Computed values

crystal & theory & shortest distance across [Å] & interface dipole [eV] \\
\hline
hexagonal MoTe2(0001) covered by Nb2AlC(0001) & r2SCAN+rVV10 & 2.85 & 0.52 \\
InTaO4(010) covered by α-W(100) & r2SCAN+rVV10 & 2.05 & 0.68 \\
Ba4As2O(001) covered by Sb(0001) & r2SCAN+rVV10 & 3.56 & 1.48 \\
MgIn2S4(100) covered by Er(10-10) & r2SCAN+rVV10 & 2.65 & -1.36 \\